Simulation summary

compound & space group & case & theory & remark & result \\
\hline
Zr2CN & C2/m & on the lattice of Ti2CN & DFT-LDA & - & average DOS within approximately ±0.2 eV of the Fermi level 0.216 states/eV per atom \\
F3 Ga2 & C2/m, #12 & pressure: 16 GPa & GLLB-SC & - & CBM effective mass 0.51 m₀ \\
GaInCr2O8 & P-3m1 & - & DFT (PBEsol) & - & directionally averaged hole effective mass (harmonic mean) 1.526 m₀ \\
Zr6C & P-31m & - & RPA@r²SCAN & doubtful: it includes the strain energy of another functional's geometry & E_form -0.24 eV atom⁻¹ \\
V4MnMo3 & P4/mmm & P4/mmm order with 33% unlike pairs & DFT (PBEsol) & - & average DOS within approximately ±0.4 eV of the Fermi level 0.691 states/eV per atom; energy per atom referenced to the Im-3m atomic arrangement -0.309 meV/atom \\
Cd2SnZn2Te5 & Cm & Cm order with 53% unlike pairs & PET-MAD-S 1.6 (machine-learned potential) & - & ω_max(Γ) of the simulation cell 180.6 cm^-1; energy per atom referenced to the Imm2 atomic arrangement -1.637 meV/atom \\
Al2 Cr2 N5 V1 & R3m, #160 & cell parameters taken from Hf2VCr2N5 & DFT (PBEsol) & doubtful & average DOS within approximately ±0.2 eV of the Fermi level 0.227 states/eV per atom; spin polarization near EF -66.76 %; maximum site-projected spin moment 2.825 μ_B \\
USb2 & P4/nmm & - & HSE06 hybrid DFT & not the ground state & total magnetic moment per atom 0.68 μB per atom \\